Computed values

Calculations on tellurium at the iodine position in vacancy-ordered double perovskite cesium platinum iodide (16.7% Te substitution) with r2SCAN meta-GGA yield an average nearest-neighbor distance at the doped site of 2.645 angstrom and a relative variation of the volume per atom of -1.824 %.
Calculations on selenium at the chlorine position in K₂PdCl₆ (potassium hexachloropalladate(IV)) (#225) (1 out of 24) with DFT (PBE) yield an average nearest-neighbor distance at the doped site of 2.501 angstrom and a relative variation of the volume per atom of -0.540 %.
Calculations on bismuth at the vanadium position in V₂H (divanadium hydride) (#12) (1 out of 24) with DFT (PBE) yield an average nearest-neighbor distance at the doped site of 2.759 angstrom and a relative variation of the volume per atom of 4.748 %.